formula & space group & case & functional & remark & result \\
\hline
La$_{6}$RhSn$_{2}$ & P$\bar{6}$2m & (10$\bar{1}$0) slab, slab thickness = 14.7 Å & PBEsol & - & electronic DOS in a window of about ±0.2 eV centered on the Fermi energy 1.133 states/eV per atom \\
In$_{2}$Sn$_{5}$ & Immm & (010) slab, slab thickness = 11.2 Å & LDA & doubtful & electronic DOS in a window of about ±0.2 eV centered on the Fermi energy 0.513 states/eV per atom \\
PuCl$_{3}$ (plutonium trichloride) & P6$_{3}$/m & (0001) slab, slab thickness = 6.2 Å & MVS & doubtful & electronic DOS in a window of about ±0.2 eV centered on the Fermi energy 0.468 states/eV per atom; spin polarization near the Fermi level 100 % \\
AuInPdY & F$\bar{4}$3m & (110) slab, slab thickness = 7.2 Å & PBEsol & - & electronic DOS in a window of about ±0.2 eV centered on the Fermi energy 0.454 states/eV per atom \\
rocksalt indium(III) arsenide & Fm$\bar{3}$m & (001) slab, slab thickness = 11.3 Å & r²SCAN+SOC & doubtful & electronic DOS in a window of about ±0.2 eV centered on the Fermi energy 0.493 states/eV per atom \\
TaRhAl2 & P4/mmm & - & SOGGA & - & electronic DOS in a window of about ±0.2 eV centered on the Fermi energy 0.324 states/eV per atom \\
Al$_{7}$Ca$_{3}$Cu$_{2}$ & C2/m & (100) slab, slab thickness = 4.5 Å & PBEsol & - & electronic DOS in a window of about ±0.2 eV centered on the Fermi energy 0.640 states/eV per atom \\
AuCuGa$_{2}$La & P4/nmm & - & LDA & - & electronic DOS in a window of about ±0.2 eV centered on the Fermi energy 0.606 states/eV per atom \\
TiRh5Ga4 & P4/mmm & (110) surface, 6.2 Å film & r2SCAN & - & electronic DOS in a window of about ±0.2 eV centered on the Fermi energy 0.576 states/eV per atom \\
In$_{6}$NiRh$_{5}$ & P2/m & (001) slab, slab thickness = 13.7 Å & HSEsol & - & electronic DOS in a window of about ±0.2 eV centered on the Fermi energy 0.302 states/eV per atom \\
Ga$_{8}$MgNi$_{6}$ & R$\bar{3}$ & (10$\bar{1}$1) slab, slab thickness = 11.2 Å & HSE06 & - & electronic DOS in a window of about ±0.2 eV centered on the Fermi energy 0.257 states/eV per atom \\
AgSn & I4/m & - & r2SCAN & - & electronic DOS in a window of about ±0.2 eV centered on the Fermi energy 0.363 states/eV per atom \\
AuAl & P4/nmm & - & TASK & - & electronic DOS in a window of about ±0.2 eV centered on the Fermi energy 0.234 states/eV per atom; average v$_{F}$ 9.063 10⁵ m/s \\
Ag$_{3}$PtZn$_{4}$ & P4/mmm & (110) slab, slab thickness = 8.2 Å & PBEsol & doubtful & electronic DOS in a window of about ±0.2 eV centered on the Fermi energy 0.345 states/eV per atom \\
Ag$_{3}$Ga$_{2}$ & - & thin (0001)-oriented layer, slab thickness of about 11 Å & r2SCAN & - & electronic DOS in a window of about ±0.2 eV centered on the Fermi energy 0.284 states/eV per atom \\
C$_{3}$Hf$_{6}$N$_{2}$O & C2/m & (100) slab, slab thickness = 6.8 Å & r²SCAN+rVV10 & - & electronic DOS in a window of about ±0.2 eV centered on the Fermi energy 0.216 states/eV per atom \\
Ta2AuAl & P4/mmm & (110) surface, 6.0 Å film & PBEsol & - & electronic DOS in a window of about ±0.2 eV centered on the Fermi energy 0.864 states/eV per atom \\
AlAu$_{5}$ & - & thin (10$\bar{1}$0)-oriented layer, ~13 Å thick ({11-20} of the parent hexagonal lattice), outermost Au replaced by Ag & PBEsol & - & electronic DOS in a window of about ±0.2 eV centered on the Fermi energy 0.367 states/eV per atom \\
Y4NbN5 & I4 & (100) surface, 11.2 Å film & HSE12s+SOC & - & electronic DOS in a window of about ±0.2 eV centered on the Fermi energy 0.227 states/eV per atom \\
BaCu$_{2}$GaS$_{4}$ & I$\bar{4}$2m & (100) slab, slab thickness = 6.3 Å & r2SCAN & - & electronic DOS in a window of about ±0.2 eV centered on the Fermi energy 0.778 states/eV per atom \\
Ni$_{6}$Ta$_{7}$ & R$\bar{3}$m & (10$\bar{1}$1) slab, slab thickness = 4.2 Å & PBEsol & - & electronic DOS in a window of about ±0.2 eV centered on the Fermi energy 1.032 states/eV per atom \\
Cu5Sb & - & (010) film, about 8 Å thick, with Pb for the outermost Sb & r2SCAN & doubtful & electronic DOS in a window of about ±0.2 eV centered on the Fermi energy 0.304 states/eV per atom \\
Co$_{3}$Zn & P$\bar{6}$m2 & (11$\bar{2}$0) slab, slab thickness = 3.8 Å & HSE06 & doubtful: the cells may be in different spin or electronic states, so their differences needn't come from the stated change & electronic DOS in a window of about ±0.2 eV centered on the Fermi energy 0.250 states/eV per atom; spin polarization near the Fermi level -0.25 %; largest atomic spin magnetic moment 2.309 μB \\
Hf$_{2}$N (dihafnium nitride) & P$\bar{3}$m1 & (10$\bar{1}$0) slab, slab thickness = 8.3 Å & HSE06 & - & electronic DOS in a window of about ±0.2 eV centered on the Fermi energy 0.836 states/eV per atom \\
Ge$_{2}$Mg$_{4}$PdPt & P$\bar{6}$m2 & - & r2SCAN & - & electronic DOS in a window of about ±0.2 eV centered on the Fermi energy 0.225 states/eV per atom \\
Bi$_{3}$Pd$_{4}$ & I4/mmm & - & PBEsol & - & electronic DOS in a window of about ±0.2 eV centered on the Fermi energy 0.326 states/eV per atom; Voigt–Reuss–Hill shear modulus 26.52 GPa; E$_{Hill}$ 74.05 GPa; c$_{11}$ 142.4 GPa; c$_{12}$ 112.6 GPa; c$_{13}$ 99.53 GPa \\
As$_{2}$GaPd$_{7}$ & I4/mmm & (100) slab, slab thickness = 5.9 Å & PBEsol & - & electronic DOS in a window of about ±0.2 eV centered on the Fermi energy 0.416 states/eV per atom \\
Heusler GaNbNi$_{2}$ & - & (110) slab, slab thickness = 4.2 Å & PBEsol & - & electronic DOS in a window of about ±0.2 eV centered on the Fermi energy 0.856 states/eV per atom \\
Mg$_{2}$Pd$_{2}$Sc & P$\bar{3}$m1 & (10$\bar{1}$1) slab, slab thickness = 12.7 Å & r2SCAN & - & electronic DOS in a window of about ±0.2 eV centered on the Fermi energy 0.549 states/eV per atom \\
Co$_{4}$InS$_{8}$ & F$\bar{4}$3m & (001) slab, slab thickness = 14.4 Å & r2SCAN & - & electronic DOS in a window of about ±0.2 eV centered on the Fermi energy 0.499 states/eV per atom \\
Co$_{5}$Pt$_{2}$ & C2/m & (001) slab, slab thickness = 17.1 Å & N12 & - & electronic DOS in a window of about ±0.2 eV centered on the Fermi energy 1.191 states/eV per atom; spin polarization near the Fermi level -71.96 %; largest atomic spin magnetic moment 1.851 μB \\
Ca$_{2}$CuNiSn$_{4}$ & Amm2 & - & LDA & - & electronic DOS in a window of about ±0.2 eV centered on the Fermi energy 0.386 states/eV per atom \\